optB86b-vdW run on HfSn3S6Se2 (space group Pm), neutral Sn vacancy (next to 6 S), 24-atom cell, from the pure elements (remark: doubtful: it includes the strain energy of another functional's geometry) finished: defect formation energy = 3.2 eV
r2SCAN run on Ca1 Fe3 O4 (space group Pm-3m) (remark: doubtful: the run may have ended in a false, metastable or unconverged electronic or spin state) finished: ΔEf = -1.6 eV/atom
r2SCAN run on AgGaO2 (space group Pna21), Al substituting for Ga, 1 in 8 (remark: doubtful) finished: energy of substitution = -3.0 eV
r²SCAN+SOC run on Al1 C1 Nb1 W1 (space group P-3m1) finished: electronic density of states near the Fermi level (within about 0.4 eV) = 0.405 states/eV per atom